First-principles data

Q: What does DFT-PBEsol give for a neutral Sr vacancy (site 1 of 2) in Sr3HfAl2O9 (P-3m1) (45-atom cell)?
A: The near-Fermi-level density of states (DOS, window half-width ≈ 0.4 eV) is 0.714 states/eV per atom.